Simulation summary

According to HSE06, tetragonal Sr$_2$CrO$_3$Cl (No. 129) has a HSE06 integrated intensity of the strongest infrared band of 1409 km/mol per formula unit, a HSE06 total integrated infrared absorption intensity per unit volume of 40.54 km/mol per Å³, a strongest IR line intensity normalized to the sum of all IR intensities, calculated with HSE06 of 32 % and a frequency of the highest optical mode at Γ calculated with the HSE06 hybrid functional, neglecting LO–TO splitting of 678 cm-1.
According to HSE06, tetragonal Y$_2$CrO$_6$ (No. 121) has a HSE06 integrated intensity of the strongest infrared band of 2909 km/mol per formula unit, a HSE06 total integrated infrared absorption intensity per unit volume of 69.18 km/mol per Å³, a strongest IR line intensity normalized to the sum of all IR intensities, calculated with HSE06 of 35 % and a frequency of the highest optical mode at Γ calculated with the HSE06 hybrid functional, neglecting LO–TO splitting of 1003 cm-1.